Calculated properties

[r²SCAN on HSE06 geometries] α-Al2O3 in R-3c, C on Al's site next to Ge on Al's site, charge +1, spin 1/2, about C3 symmetry, nucleus: Al with 6 O at 1.82 to 2.16 Å, 2.99 Å from the atom with the most spin, mean of 3 alike: quadrupole coupling eQVzz/h of ²⁷Al = 4.82 MHz, net spin on the atom (in its Voronoi cell) = 0.003 electrons
[r²SCAN with semicore states] amorphous In-Zn oxide (In:Zn = 2:1), Zn atom (bonded to 5 O at 2.02 to 2.37 Å), defect-free, quenched sample 7 (remark: such values missed their lab check; a learned potential made the glass): quadrupole coupling C_Q of ⁶⁷Zn = 15.2 MHz
[optB86b-vdW on r²SCAN geometries] Mo2C in Pbcn, dissolved Pt, rich limits set by the pure elements or spontaneous vacancies, ignoring other compounds (remark: the same calculation in r2SCAN missed its lab check): equilibrium activation energy of diffusion by Mo vacancies, from its most stable site (Mo-rich) = 5.07 eV, equilibrium activation energy of diffusion by Mo vacancies, from its most stable site (C-rich) = 4.79 eV
[ωB97M-V on a saddle from the learned potential OrbMol-v2] gas-phase silylation NbH3Cp2 + SiH4 → NbH3(SiH3)Cp + CpH (remark: not checked against measurements; DFT didn't confirm this saddle): transition-state electronic energy relative to the separated reactants (singlet path) = 254.0 kJ/mol